Ta (space group Im-3m), H migration by the interstitial mechanism, path: the lowest for long-range travel
functional: r²SCAN
remark: the same calculation in PBEsol missed its lab check
migration volume (positive if pressure raises the barrier): 0.1 Å³
slope of the migration barrier with tensile biaxial strain in the (110) plane (minimum over orientations): -35 meV/%
slope of the migration barrier with tensile biaxial strain in the (110) plane (maximum over orientations): 6 meV/%
slope of the migration barrier with tensile strain under uniaxial stress along [100] (minimum over orientations): -19 meV/%
slope of the migration barrier with tensile strain under uniaxial stress along [100] (maximum over orientations): 9 meV/%

IrH(PF3) adsorbed on Si-terminated IrSi(011) (axes b < a < c)
functional: rev-vdW-DF2
remark: this method missed its lab check
formation energy (against Ir(s), HF(g), PH3(g) and H2(g)): -3.13 eV